scalar-relativistic Hartree-Fock gives an isolated pair of neutral Mn and As atoms (lowest electronic state found, relative to the separate atoms) (remark: not checked against measurements) an interaction energy (1.2 Å apart) of 46.59 eV, an interaction energy (1.3 Å apart) of 31.26 eV, an interaction energy (1.4 Å apart) of 21.49 eV, an interaction energy (1.5 Å apart) of 15.03 eV, an interaction energy (1.6 Å apart) of 10.51 eV and an interaction energy (1.8 Å apart) of 4.721 eV.